First-principles data

* sinoite (Si₂N₂O), substitutional Cr on the Si site, charge -1, spin 3/2, about C1 symmetry, nucleus: Si with 1 O at 1.63 Å and 3 N at 1.68 to 1.74 Å, 3.17 Å from the atom with the most spin: r²SCAN on HSE06 geometries net spin within the atom's Voronoi cell 0.011 electrons
* hydroxylated monoclinic ZrO2(-111), with 4.5 bridging OH per nm², Ti atom (bonded to 4 N, and to O of the surface) of intact adsorbed Ti(NMe2)4, coverage 0.75 per nm²: r²SCAN on r²SCAN+rVV10 geometries (remark: a bond of the surface opens) Ti Bader charge (ground state) 2.06 e, Bader atomic charge q(Ti) in the core-hole final state, hole charge counted 1.77 e, adsorbate's uptake of Bader electrons in response to core ionisation (overstates the charge transfer) 0.23
* Si(110) with a SiO₂ interlayer beneath HfO₂, Si dangling bond (backed by three Si, a centre of the Pb family) with added H near the interface, 0.9 Å inside the Si from interface 1, where its top (110) surface meets SiO₂: DFT-HSE06 (remark: one site in one model; a lower structure may be missing; this method missed its lab check) binding energy (positive = bound) relative to interstitial H located 6.5 Å into the Si, with the Fermi level at the Si valence band maximum 1.27 eV, binding energy relative to interstitial H at a depth of 6.5 Å in the Si (positive if bound) with the Fermi level at Si midgap 2.15 eV, binding energy relative to interstitial H at a depth of 6.5 Å in the Si (positive if bound) with the Fermi level at the Si conduction band minimum 2.03 eV
* bare wurtzite ZnO(10-10), reaction SiCl3* → SiCl2* + Cl* (further dissociation; following Si2Cl6 → SiCl3* + SiCl3*; the grafted Si is bonded to one O of the surface; SiCl3 = trichlorosilyl), 1.34 nm² cell: HSE06-D3(BJ)//r²SCAN+rVV10 (remark: not checked against measurements) reaction energy (ΔE_rxn) -0.73 eV